First-principles data

r2SCAN gives the (010) surface of Ho2Ni3Si5 in Ibam (no spin) a surface formation energy of 1.59 J/m².
HSE06 gives monoclinic SrLu3AlSiO9 in P2_1/c, #14 a calculated E_g^dir of 6.04 eV.
HSE06 predicts that cubic SrCa3O4 in Pm-3m, #221 has a calculated E_g^dir of 5.02 eV.
r2SCAN predicts that SrTaS3 in Pnma has an a-axis plasma energy ħω_p of 0.47 eV, a b-axis plasma energy ħω_p of 3.04 eV and a ħω_p,c of 0.23 eV.
r2SCAN+rVV10 predicts that orthorhombic Bi2O2ICl in Pmma, #51 has a magnetic moment of 0.00 Bohr magnetons per atom.
HSE06 predicts that hexagonal HfZr2O3 in P-62m, #189 has a calculated energy band gap of 0.00 eV.
r2SCAN+rVV10 predicts that the (01-18) rhombohedral Mg3VS4 surface in R-3m, #166 has a surface formation energy of 0.70 J/m².
r2SCAN+rVV10 predicts that orthorhombic CuCdMnPtO6 in Pmma, #51 (temperature: 300) (remark: without scattering by spins) has a lattice thermal conductivity along the most conductive direction at 300 K (BTE, r2SCAN) of 28.27 W/m·K, an average lattice thermal conductivity κ_L at 300 K without isotope scattering (Boltzmann transport equation, r2SCAN) of 18.89 W/m·K, a κ_L along a at 300 K (BTE, r2SCAN) of 15.49 W/m·K, a κ_L along b at 300 K (r2SCAN, phonon BTE) of 28.27 W/m·K and a c-axis phonon thermal conductivity κ_ph at T = 300 K (Boltzmann transport equation, r²SCAN meta-GGA) of 11.88 W/m·K.
r2SCAN predicts that hexagonal MoRe3B4 in P-6m2, #187 has a TD-DFT reflectivity R at λ = 58.4 nm of 48.3 %, a TD-DFT reflectivity R at λ = 30.4 nm of 0.48 %, a TD-DFT optical penetration depth δ_p at λ = 58.4 nm of 5.0 nm and a TD-DFT optical penetration depth δ_p at λ = 30.4 nm of 26.2 nm.
HSE06 predicts that Bi4O4SeCl2 in I4/mmm has a cell volume per atom of 19.3 A^3/atom.
r2SCAN predicts that thoreaulite (SnTa2O6) has a formation energy of -2.74 eV atom⁻¹.
Boltzmann equation in r2SCAN+rVV10 predicts that β-BeCl2 has a ratio of coherence conductivity κ_c to total lattice thermal conductivity κ_L at 300 K (BTE with the r2SCAN functional) of 16.00 %, a r2SCAN+rVV10 anisotropy ratio (max/min) of the lattice thermal conductivity at 300 K of 1.3, a smallest principal value of the lattice thermal conductivity tensor at 300 K from the Boltzmann transport equation with r²SCAN of 1.41 W/m·K, a r2SCAN+vdW average phonon linewidth-to-frequency ratio at 300 K of 1.3 % and a κ_l,avg (300 K, phonon BTE, r2SCAN) of 1.55 W/m·K.
r2SCAN gives the (10-12) surface of Tc5Si3 in P63/mcm a surface formation energy of 2.23 J/m².
HSE06 gives trigonal Te7S2 in P-3m1, #164 a calculated energy band gap of 0.00 eV.
When BaZrO3 (Pm-3m) is measured, the static permittivity is 43 (perovskite, 298 K). r2SCAN gives cubic BaZrO3 a static dielectric constant of 54.3.
r2SCAN+rVV10 gives monoclinic NaGeTaO5 in C2/c, #15 a formation energy of -2.54 eV atom⁻¹.